{"formula": "lutetium-doped wurtzite Al0.75Sc0.25N (12.5% of cation sites)", "case": "unstressed, one Al30Sc12Lu6N48 SQS, +P to −P along the lowest unconstrained path located, 48 f.u. switched", "xc": "r2SCAN+rVV10", "transition-state cell volume normalized per cation site [Å³]": 23.83, "c/a ratio at the transition state": 1.474, "theoretical band gap Eg (at the transition state) [eV]": 2.79}